DFT results

* FeLaCN (space group P4/nmm), (100) slab, film thickness 7.2 Å: DFT-HSE06 density of states within about 0.2 eV of the Fermi level 0.281 states/eV per atom
* Ti2C (space group Pnma), (100) surface, 5.0 Å film: DFT-HSE06 (remark: doubtful: it includes the strain energy of another functional's geometry) surface energy 2.75 J/m²
* K2LiGaAs2 (space group Cmce), (110) surface, 9.6 Å film: HISS theoretical smallest direct gap 1.829 eV
* ZrNiB4 (space group Cmmm), Pt substituting for Ni, 1 in 4: r²SCAN+rVV10 substitution energy 1.05 eV
* NbTi2Ge2 (space group P4/mbm), (100) slab, film thickness 6.8 Å: DFT-r2SCAN mean distance to the nearest neighbour 2.599 Å, distance between the film's outermost nuclei 5.431 Å, shortest distance between two atoms 2.582 Å
* Ba2LaRuO6 (space group P-1), Br substituting for Ru, 1 in 4: PBEsol0 (remark: not the ground state) theoretical widest gap near the Fermi level 2.110 eV, theoretical gap between filled and empty levels 2.110 eV, net spin moment of the cell 9 μB, largest spin moment on one atom 1.890 μB
* Ca2SnO4 (space group Imma), Pb substituting for Sn, 1 in 4: DFT (LDA) (remark: doubtful: it includes the strain energy of another functional's geometry) substitution energy 2.08 eV
* In2Te5 (space group C2/m): rVV10 (remark: without LO-TO splitting) highest zone-center phonon 184 cm⁻¹